Simulation summary

Q: What does r2SCAN give for CsAgTe (space group Pmma)?
A: The bulk modulus K is 13 GPa.

Task: estimate the r2SCAN result for a (001) slab of LiLa3SnTe3 (space group P2_1/m).
Answer: E_surf 0.17 J m⁻²

Task: estimate the r2SCAN+rVV10 result for Na3SbO (space group C2/m).
Answer: density 2.91 g/cm³, signed distance to the hull of all other phases (positive above) 56 meV per atom and cohesive energy (E_coh) 2.86 eV per atom

Q: What does HSE06 give for Rb5SnF4 (space group I-4)?
A: The calculated energy band gap is 2.59 eV.

Task: estimate the r2SCAN+rVV10 result for LiIn5Se8 (space group P4332).
Answer: density 5.62 g/cm³, signed distance to the hull of all other phases (positive above) 23 meV per atom and cohesive energy (E_coh) 3.36 eV per atom

Task: estimate the r2SCAN result for the (130) surface of YCr4C4 (space group I4/m) (remark: on (130), with the saddle 0.10 eV below the gas).
Answer: energy barrier for dissociating gaseous NH3 on the surface (r²SCAN) 0.00 eV

Q: What does r2SCAN+rVV10 give for BaCHF2 (space group P-3)?
A: The formation energy is -2.56 eV per atom.

Task: estimate the PBEsol result for a (11-21) slab of MgSi4C4O (space group P3m1) (remark: may be polar).
Answer: E_surf 2.94 J m⁻²

Task: estimate the r2SCAN result for Sc5Rh2 (space group C2/c).
Answer: net spin moment 0.00 μ_B/atom

Task: estimate the HSE06 result for GdIn7Se19S (space group P2_1).
Answer: calculated energy band gap 1.98 eV

Task: estimate the r2SCAN result for Li3Ca3Nd3Mg17Zn3 (space group R3m).
Answer: atomic volume 24.1 Å^3/atom

Task: estimate the r2SCAN result for a (0001) slab of Zr2BN (space group P6_3/mmc).
Answer: E_surf 2.29 J m⁻²

Task: estimate the r2SCAN+rVV10 result for GaSCl (space group R3m).
Answer: density 3.27 g/cm³, signed distance to the hull of all other phases (positive above) -30 meV per atom and cohesive energy (E_coh) 3.56 eV per atom

Q: What does r2SCAN give for YSc4N5 (space group R-3m)?
A: The atomic volume is 12.0 Å^3/atom.

Task: estimate the r2SCAN result for Cs3Sc8S12 (space group P2/m).
Answer: formation energy -2.06 eV per atom

Task: estimate the HSE06 result for Be2GeTe4 (space group I-42m).
Answer: calculated lowest direct bandgap 1.45 eV and calculated energy gap including spin-orbit interaction 0.30 eV